DFT results

Formula; Symmetry; Case; Method; Average nearest-neighbor outward relaxation at the defect site [Å]; Largest displacement of a host atom [Å]
Hf3S4Se2; P-3m1; neutral Hf vacancy (next to 6 S), 36-atom cell; PBE+D3(BJ); -0.004; 0.091
ScAlN2; R-3m; neutral N-on-Al antisite, 28-atom cell; PBEsol; 0.113; 0.231
TaNbC; P3m1, no. 156; neutral V_{C} defect, 27-atom simulation cell; PBE; 0.050; 0.053
Sn3GeSi2; P3m1; neutral Ge vacancy, 24-atom cell; PBE; -0.446; 0.774
MgHgS₂; R3m, no. 160; neutral Mg_{Hg} defect, 28-atom simulation cell; PBE; -0.113; 0.115
GaIn₂P₂As; P3m1, no. 156; neutral V_{Ga} defect, 24-atom simulation cell; LDA; -0.224; 0.443
α-Si₃N₄; -; neutral V_{N} defect (site 1 of 4), 28-atom simulation cell; PBEsol; -0.057; 0.204
Bi₂O₂S; I4/mmm, no. 139; neutral V_{Bi} defect, 25-atom simulation cell; PBEsol; 0.118; 0.144
Ta₃NbSe₈; P-6m2, no. 187; neutral Nb_{Ta} defect (site 1 of 2), 36-atom simulation cell; PBE+D3(BJ); 0.005; 0.006
CoNiSi₄; R-3m, no. 166; neutral Co_{Ni} defect, 48-atom simulation cell; PBE; -0.029; 0.041
NaAgSe; P4/nmm, no. 129; neutral V_{Na} defect, 24-atom simulation cell; LDA; -0.015; 0.065
In₂GaAlO₆; P-6m2, no. 187; neutral Al_{In} defect, 30-atom simulation cell; PBEsol; -0.190; 0.192
CuPt-ordered InGaSb₂; -; neutral Sb_{Ga} defect, 28-atom simulation cell; PBEsol; 0.253; 0.327
Ga5AlP6; Pm; neutral Ga vacancy (site 5 of 5), 24-atom cell; PBEsol; -0.114; 0.163
HfTa₂C₃; Immm, no. 71; neutral V_{Hf} defect, 30-atom simulation cell; LDA; 0.033; 0.102
GeSb₂S₄; R3m, no. 160; neutral Sb_{S} defect (site 1 of 4), 28-atom simulation cell; rev-vdW-DF2; 0.062; 0.106
Y₂Sc₂InN₅; R3m, no. 160; neutral V_{Sc} defect (site 1 of 2), 30-atom simulation cell; r2SCAN; 0.176; 0.184
In₃GaSe₄; P3m1, no. 156; neutral Ga_{In} defect (site 3 of 3), 32-atom simulation cell; PBE+D3(BJ); -0.143; 0.181
Li₂TaNbO₆; R3, no. 146; neutral Li_{Nb} defect, 40-atom simulation cell; LDA; 0.088; 0.211
rock-salt SnAs; Fm-3m; neutral Sn vacancy, 32-atom cell; PBEsol; 0.054; 0.054
CdZnC₄N₄S₄; I-4, no. 82; neutral N_{S} defect, 28-atom simulation cell; PBEsol; -0.030; 0.225
Be₂Li; Fd-3m, no. 227; neutral V_{Li} defect, 48-atom simulation cell; PBE; -0.004; 0.034
GaAl2N3; P3m1; neutral N vacancy (next to 4 Al), under +2% of biaxial strain in the (0001) plane ({111} on the underlying cubic axes), 24-atom cell; PBE; 0.004; 0.067
HfTiO₄; Pmn2₁, no. 31; neutral V_{Hf} defect, 24-atom simulation cell; PBE; 0.344; 0.902
Ni₃SO₆; R3, no. 146; neutral V_{Ni} defect (site 1 of 3), 40-atom simulation cell; PBE; 0.041; 0.382
Al₂PAs; P-4m2, no. 115; neutral Al_{As} defect, 32-atom simulation cell; PBEsol; 0.093; 0.178
Al3As2Sb; P3m1; neutral As-on-Sb antisite, 54-atom cell; r2SCAN; -0.135; 0.138
CaF2; Fm-3m; neutral F vacancy, 24-atom cell; r2SCAN; 0.015; 0.015
Ga₅PAs₄; Cm, no. 8; neutral P_{As} defect (site 2 of 4), 30-atom simulation cell; r2SCAN; -0.063; 0.066
Zn₄Si₃GeN₈; P1, no. 1; neutral V_{N} defect (site 2 of 8), 32-atom simulation cell; r2SCAN; -0.057; 0.170
In2GaAl2P5; Cm; neutral In vacancy (site 2 of 2), 30-atom cell; r2SCAN; -0.212; 0.332
InAlN2; P3m1; neutral Al vacancy, 36-atom cell; PBEsol; 0.354; 0.396